Computed values

## Sr2CN2F2 (P-3m1), +1% uniaxial strain along [1-100], other dimensions held
optPBE-vdW results
E_strain: 0.317 meV atom⁻¹
longitudinal stress in uniaxial tension (+) or compression (−): 0.907 GPa

## AlSiCN (P3m1), +1.2% biaxial strain in the (0001) plane
LDA results
E_strain: 4.900 meV atom⁻¹
average in-plane stress (σ_xx + σ_yy)/2 (tensile > 0): 6.280 GPa